Simulation summary

## one Zr atom on a free-standing pristine MoSe2 monolayer with the trigonal prismatic 1H structure, transition state for permeation through the layer
r2SCAN+rVV10 results
sheet distortion energy (E_dist): 6.45 eV

## individual Ru atom on a free-standing 1H-MoS2 monolayer in which O occupies one S site of the upper S plane, transition state for permeation through the layer
r2SCAN+rVV10 results
sheet distortion energy (E_dist): 7.18 eV

## one Cs atom on free-standing pristine monolayer 1T-TiS2, at the transition state for passing through
r2SCAN+rVV10 results
sheet distortion energy (E_dist): 5.62 eV

## Cu adatom on freestanding pristine 1H-MoS2 monolayer, biaxially stretched by 4%, transition state for permeation through the layer
r2SCAN+rVV10 results
sheet distortion energy (E_dist): 2.98 eV

## one Mg atom on free-standing monolayer 1H-MoTe2 with one Te vacancy in the upper face, at the transition state for passing through
r2SCAN+rVV10 results
sheet distortion energy (E_dist): 3.52 eV

## one Sb atom on free-standing monolayer h-BN with a 21.8° tilt boundary of pentagons and heptagons, with B-B bonds, at the transition state for passing through
r2SCAN+rVV10 results
sheet distortion energy (E_dist): 10.82 eV

## W adatom on freestanding pristine h-BN monolayer, biaxially stretched by 6%, transition state for permeation through the layer
r2SCAN+rVV10 results
sheet distortion energy (E_dist): 9.82 eV

## one Y atom on free-standing monolayer 1H-MoTe2 with two Te vacancies, one in each face and as close as they can be, at the transition state for passing through
r2SCAN+rVV10 results
sheet distortion energy (E_dist): 2.44 eV